{"formula": "trigonal SrH2S2", "sg": "No. 164", "case": "2D form, layer count 2", "xc": "rVV10", "remark": "doubtful: two programs disagree under rVV10", "conduction-band effective mass [m0]": 0.38}